Simulation summary

With GGA-PBEsol, we obtain for the (010) surface of indium gallium phosphide (InGaP2) [Pmc21, orthorhombic] (film thickness 13.9 Å) an ionisation energy of 5.0 eV.
Calculations on the (10-10) Cd2Pb4Se5Te surface [P-3m1, trigonal] (film thickness 7.4 Å) with HSE yield an ionisation energy of 5.1 eV.
Calculations on the (001) AgGaOS surface [P21/c, monoclinic] (film thickness 11.6 Å) with vdW-DF2 yield an ionisation energy of 6.3 eV.
With HISS, we obtain for the (010) surface of barium gold tin sulfide (BaAu2SnS4) [I222, orthorhombic] (film thickness 3.8 Å) an ionisation energy of 6.8 eV.
With HISS, we obtain for the (010) surface of cesium strontium zinc sulfide (Cs2SrZn2S4) [C2/m, monoclinic] (film thickness 4.1 Å) an ionisation energy of 4.7 eV.
Calculations on the (010) surface of gallium tantalate (GaTaO4) [Pbcn, orthorhombic] (film thickness 5.8 Å) with HSE yield an ionisation energy of 8.6 eV.
Calculations on the (100) Al4AsGaSb4 surface [Imm2, orthorhombic] (film thickness 8.6 Å) with vdW-DF3-opt2 yield an ionisation energy of 5.1 eV.
Calculations on a two-dimensional structure of Br2NbS2 [C2/m, monoclinic] (3 layers thick) with r²SCAN+D3(BJ) yield an ionisation energy of 5.8 eV.